Simulation summary

Ga4AlLi3La2 (space group P-4m2) by PET-OMat-S (machine-learned potential) => energy of formation -0.4 eV per atom
ordered GaSb0.25As0.75 (space group Cm) by r²SCAN+SOC => energy of formation -0.4 eV per atom
ordered Hf0.25Zr0.75Co (space group Pmmm) by DFT (LDA) (remark: doubtful: it includes the strain energy of another functional's geometry) => energy of formation -0.4 eV per atom
AlCd2NaTe4 (space group I-42m) by MACE-MPA-0+D3(BJ) (machine-learned potential) (remark: doubtful: it relaxed to a cell whose proportions differ from the given one's by over 8%) => volume 34 Å³ per atom
Pd6Au5Cd (space group P2/m) by DFT-PBEsol => density 15.18 g/cm³, mean distance to the nearest neighbour 2.792 Å, lattice constant a 4.804 Å, lattice constant b 5.730 Å, lattice constant c 6.904 Å, β of the conventional cell 92.47 °
HfTaS2Se2 (space group C2/m) by r²SCAN+rVV10 (remark: doubtful: it includes the strain energy of another functional's geometry) => energy of formation -1.4 eV per atom
Li2SiF6 (space group P321) by DFT (r2SCAN) => mean electron mass 0.66 electron masses
Y3AlO6 (space group R3), at 9 GPa by DFT (r2SCAN) => volume 12 Å³ per atom
Ga3Co4Mn (space group Pmmm), under biaxial strain of +2.4% in the (100) plane by DFT-PBEsol => net moment 0.6 μB per atom
FeBi2F8 (space group C2/m) by DFT (r2SCAN) => volume 15 Å³ per atom
Nb2PtSe6 (space group C2/m), under biaxial strain of +1.6% in the (010) plane by DFT (LDA) => calculated band gap 0.0 eV
V3Pb2O8 (space group C2/m) by DFT (r2SCAN) => energy of formation -2.3 eV per atom